Computed values

Compound; Symmetry; System; Functional; Remark; Energy difference ΔE with respect to the Pm arrangement having 57% dissimilar-atom pairs [meV per atom]
BaSrCuAsO; Pm, no. 6; Pm order with 64% unlike pairs; r²SCAN+D4; doubtful: a label or description may not fit the structure that was computed; 6.917